Calculated properties

Ge–Si bond cleavage in GeH2(SiH3)-SiH3 (a cluster model of SiGe) by HF2⁻ in aqueous solution, with 4 extra water molecules treated explicitly, 1 mol L⁻¹ etchant, direct pathway involving no adduct / ωB97M-V/SMD//B3LYP-D4 (remark: this method missed its lab check; the change with temperature is unreliable; ωB97M-V's barriers for Ge and SiGe are far above those from measured etch rates) / effective activation Gibbs energy at 80 °C (maximum rise above the lowest preceding minimum, reactants included) 163.8 kJ/mol / log10(k_Eyring/s⁻¹) per bond at 80 °C with 1 mol/L etchant -11.4
NH3* → NH2* + H* on Ru(0001) already carrying 11.8 × 10¹⁴ F adatoms/cm², 1.02 nm² surface supercell / rev-vdW-DF2 (remark: this method missed its lab check on clean surfaces' barriers; the barrier may be too high, as the path starts above the reactants' lowest state) / ETS − EIS, with the adsorbed reactant as initial state 2.52 eV / activation barrier for the back reaction starting from separately adsorbed products 0.86 eV / Ea,app (from the gas-phase reactant) 0.36 eV / ΔEa,app (covered − clean), with gas-phase reference states 0.33 eV
OH-terminated m-HfO2(-111) (terminal OH: 2.3 nm⁻², bridging OH: 2.3 nm⁻²), Si atom (bonded to F and 3 C) of intact adsorbed SiMe3F, θ = 0.76 nm⁻² / r2SCAN on r2SCAN+rVV10 geometries (remark: at best metastable, as a reacted form is lower) / ground-state partial charge on Si from Bader analysis 2.89 e / Bader charge of Si with the core hole (hole charge included) 2.13 e / Bader electrons gained by the adsorbate upon core-hole creation (overestimates the charge transfer) 0.09
TS for gas-phase activation of CH3CH2I by RhCl3 via oxidative addition to form Rh(C2H5)Cl3I, on the S = 0 spin surface / ωB97X-D3(BJ) / imaginary frequency ν‡ (absolute value) 192 cm⁻¹ / additional inter-reactant Rh–C bond distance 2.48 Å / Mayer bond order (MBO) of the additional Rh–C bond linking the reactants 0.17 / additional inter-reactant Rh–H bond distance 2.09 Å / Mayer bond order (MBO) of the additional Rh–H bond linking the reactants 0.13 / sum of Hirshfeld charges on the atoms of the first reactant -0.21 e
stepped Rh(100) surface with a single Zn adatom at a close-packed step / transition-state theory on r2SCAN+rVV10 with PBEsol's prefactor (remark: this method missed its lab check on barriers; the program warned about an electronic state; the slab's magnetism may be an artefact) / periphery-diffusion hopping rate per path along the foot of the step at 25 °C 9800 s⁻¹ / periphery-diffusion hopping rate per path along the foot of the step at 100 °C 540000 s⁻¹ / periphery-diffusion hopping rate per path along the foot of the step at 250 °C 5.1e+07 s⁻¹ / periphery-diffusion hopping rate per path along the foot of the step at 400 °C 6.4e+08 s⁻¹
ZB gallium arsenide, (Si_As + Si_As) complex, charge -1, spin 1/2, about C2v symmetry, nucleus: Si with 4 Ga at 2.38 to 2.44 Å, part of the defect and with the most spin, mean of 2 alike / PBEsol on HSE06 geometries (remark: probably depends on the cell's size) / net unpaired spin inside the atomic Voronoi polyhedron 0.096 electrons
TiN(111), with a full layer of NH in the places of the next N, reaction N-TiF3* + NH3 → N-TiF2(NH2)* + HF (co-reactant's ligand exchange; following N-H* + TiF4 → N-TiF3* + HF; the grafted Ti is bonded to one N of the surface), surface cell area 0.93 nm² / transition-state theory on r2SCAN+rVV10 (remark: this method missed its lab check on barriers; the products lie above the transition state) / log10 of the rate constant in s⁻¹ from the adsorbed state at 300 °C 2.3 / log10 of the rate constant in s⁻¹ from the adsorbed state at 400 °C 3.8
rutile tin dioxide [P4_2/mnm], point defect Be_Sn, 1E20 defects/cm3 of charge -2, Be relaxes away from the ideal site, phonon scattering by carriers not included / r2SCAN + T-matrix and Boltzmann transport (remark: this method missed its lab check on dopants that give free carriers; the defect's scattering is probably a little low) / in-plane (⊥ c) lattice thermal conductivity at 300 K 24.4 W/mK / lattice thermal conductivity along the c axis at 300 K 34.8 W/mK
interstitial O near the interface of HfO2 on Ge(001), 1.1 Å into the Ge from interface 1, the upper (001) face of Ge against HfO2, bonded to 2 Ge at charge +2, bonded to 1 Ge + 1 Hf at charge -2 / DFT-HSE06 (remark: one site in one model) / net spin magnetic moment in charge state +2 0.00 Bohr magnetons / shortest bond length of the O atom, to Ge, charge state +2 1.774 Å / IAO partial charge on O (charge state +2) -0.80 e
reaction AlI3* → AlI2* + I* on Al-terminated γ-TiAl(110) precovered with 8.8 Cl per nm², 1.37 nm² surface supercell / optB88-vdW//rev-vdW-DF2 (remark: the same calculation in rev-vdW-DF2 missed its lab check on clean surfaces' barriers; the layer has a lower arrangement that the search missed; the surface itself rearranges; the layer rearranges into a higher form than its reference, and a lower one may exist; the search may have missed a lower arrangement of the layer; may include a further rebuilding of the surface; the layer is metastable; the clean surface's value is doubtful; it binds differently on the clean surface) / ΔEa,app (covered − clean), with gas-phase reference states 1.39 eV
bixbyite yttria, (Hf_Y + Ca_Y) complex, charge +1, spin 1/2, on the Y site with 6 O at a mean 2.28 Å and the Y site with 6 O at a mean 2.28 Å, about C1 symmetry, nucleus: Y with 6 O at 2.17 to 2.53 Å, 2.53 Å from the atom with the most spin / DFT-HSE06 (remark: the isotropic part lacks core polarization) / A_iso(⁸⁹Y) 8.54 MHz / ⁸⁹Y uniaxial hyperfine constant (A∥ − a_iso)/2 -2.08 MHz
diamond cubic silicon, (Te_Si + As_Si) complex, spin-polarized, total moment 1 μB at charge state +2 and 0 μB at charge state +1 / DD-r2SCAN (remark: it has rearranged away from the named sites; the pair isn't bound at some charges; other motions may carry the capture; one vibration describes it poorly; such barriers missed their lab check, and real ones can be far lower) / ΔEb for e⁻ capture (Marcus), initial charge state +2 0.38 eV
aqueous Si(CH2SiH3)(OH)2-NHSiH3 + H3PO4 + H3O⁺ reaction (Si–N cleavage, SiCN cluster model), 3 additional explicit water molecules, 1 M preassociated etchant, associative pathway / PBE0-D3(BJ)/SMD//B3LYP-D4 (remark: this method missed its lab check; the change with temperature is unreliable; ωB97M-V's Si-N barriers are far below those from measured etch rates) / log10(k_Eyring/s⁻¹) per bond at 80 °C with 1 mol/L pre-associated etchant 5.0 / log10(k_Eyring/s⁻¹) per bond at 160 °C with 1 mol/L pre-associated etchant 4.3
hydroxylated (010) surface of β-Ga2O3 with terminal and bridging OH densities of 5.8 and 5.8 nm⁻², respectively, reaction OH* + EtOH → OEt* + H2O (surface group's replacement), surface cell area 1.37 nm² / ωB97M-V//r2SCAN+rVV10 (remark: not checked against measurements; the barrier may be largely the molecule's release from another site) / activation energy with respect to the adsorbed reactant 0.84 eV / transition state energy with respect to the isolated reactants -0.26 eV / reverse activation barrier measured from the adsorbed final state 0.42 eV / ΔE‡_overall, largest rise from any state to a subsequent one, desorption step included 0.98 eV
YAG (Y3Al5O12) [Ia-3d], Au on Y's site / DFT-r2SCAN / Q_Bader(Au), q = +2 1.37 e / Q_Bader(Au), q = 0 1.18 e / Q_Bader(Au), q = -1 0.89 e / Q_Bader(Au), q = -2 0.47 e
F⁻ attack on a Si(OH)2F-OSiH3 cluster representing SiO2 with Si–O bond rupture in aqueous medium, 1 explicit waters beyond the reactants, c(etchant) = 1 mol/L, associative / ωB97M-V/C-PCM//B3LYP-D4 (remark: this method missed its lab check; with so few waters the separated reactants lie too high, so the etchant seems too reactive) / G(reactant complex) − G(separated reactants) at 25 °C -28.8 kJ/mol / ΔG_TS1 relative to the sum of the isolated reactants (Si–F bond making, T = 25 °C) -11.5 kJ/mol / ΔG of the adduct intermediate with respect to the separate reactants at 25 °C -39.0 kJ/mol / Gibbs energy of the Si–O cleavage/H-transfer transition state TS2 at 25 °C relative to the reactants at infinite separation 19.0 kJ/mol / Gibbs free energy of the product complex relative to the separated reactants at 25 °C -29.7 kJ/mol